We ran optB88-vdW on Cd4Hg3S6Se in R3m (at a pressure of 1 GPa) and found that its volume is 26.5 Å³ per atom.
We ran r²SCAN on MnMoF6 in R-3 and found that its volume is 13.8 Å³ per atom.